DFT results

ScNbCN [P-6m2], 2 + 2 superlattice by PET-OMat-S (machine-learned potential) → elastic Debye temperature 724.9 K
MgNbFeCo [P4/nmm], 1 + 1 superlattice by r²SCAN → elastic Debye temperature 525.5 K
TaWAs2 [Pmc21], 1 + 1 superlattice by PET-OMat-S (machine-learned potential) → elastic Debye temperature 311.4 K
Ca$_2$Pd$_2$Ga [Fdd2] by PET-OMat-S (machine-learned potential) → elastic Debye temperature 246.9 K
Cr$_4$BC [P4/nbm], m/n superlattice, m = 1, n = 1 by PBEsol → elastic Debye temperature 817.2 K
TiNbCoNiCu2 [P3m1], 1 + 1 superlattice by MACE-MPA-0 (machine-learned potential) → elastic Debye temperature 322.2 K
AlGaN$_2$ [R3m], m/n superlattice, m = 2, n = 2 by PET-MAD-S 1.6 (machine-learned potential) → elastic Debye temperature 751.9 K
Cu2O3 [Fdd2] by MACE-MPA-0+D3(BJ) (machine-learned potential) → elastic Debye temperature 425.4 K
CsKBa$_2$Sb$_2$ [P$\bar{3}$m1], m/n superlattice, m = 1, n = 1 by PET-OMAD-S+D3(BJ) (machine-learned potential) → elastic Debye temperature 191.6 K
yttrium tantalate (YTaO$_4$) [Cmc2$_1$] by SevenNet-l3i5 (machine-learned potential) → elastic Debye temperature 423.5 K
MnCo2 [Fmmm] by PET-OMat-S (machine-learned potential) → elastic Debye temperature 371.2 K
Ir$_2$NiPtCu$_6$ [Pm] by PET-OMat-S (machine-learned potential) → elastic Debye temperature 342.4 K
Hf$_4$ZnSn [P4/mmm], m/n superlattice, m = 1, n = 1 by PBEsol → elastic Debye temperature 229.3 K
ThPbS$_3$ [P2$_1$/m] by MACE-MPA-0+D3(BJ) (machine-learned potential) → elastic Debye temperature 225.0 K
Mg$_2$SiGeO$_6$ [C2/m], m/n superlattice, m = 1, n = 1 by MACE-MPA-0 (machine-learned potential) → elastic Debye temperature 665.4 K
TaNbPd$_2$ [Pmma], m/n superlattice, m = 1, n = 1 by PBEsol → elastic Debye temperature 273.5 K
Al$_2$AsP [P$\bar{6}$m2], m/n superlattice, m = 1, n = 1 by r²SCAN → elastic Debye temperature 415.1 K
Hf3Zr3PtPd [R3], 1 + 1 superlattice by PET-OMat-S (machine-learned potential) → elastic Debye temperature 201.1 K
Fe$_3$Ni$_3$C$_2$ [P321], m/n superlattice, m = 1, n = 1 by SevenNet-l3i5 (machine-learned potential) → elastic Debye temperature 441.6 K
TiCo2CuGa2 [Amm2] by PET-OMat-S (machine-learned potential) → elastic Debye temperature 303.2 K
Mg$_2$Zn$_2$S$_2$SeTe [Pmm2], m/n superlattice, m = 1, n = 1 by PET-OMat-S (machine-learned potential) → elastic Debye temperature 267.8 K
CsRbCd$_2$Sb$_2$ [P4mm] by PBEsol → elastic Debye temperature 139.7 K
ZrTiMo2Mg2C2 [P3m1], 1 + 1 superlattice by PET-OMat-S (machine-learned potential) → elastic Debye temperature 427.9 K
TaNbS [P4mm], m/n superlattice, m = 1, n = 1 by rVV10 → elastic Debye temperature 304.0 K